{"compound": "Sb solute atom at the Σ9 (221) symmetric tilt grain boundary about the [1-10] axis in body-centred cubic Mo", "system": "substituting on the most compressed Mo site, one solute atom per 0.89 nm²", "method": "r2SCAN meta-GGA", "remark": "this method missed its lab check", "segregation energy relative to a substitutional site in bulk Mo (negative = favorable segregation) [eV]": -0.59}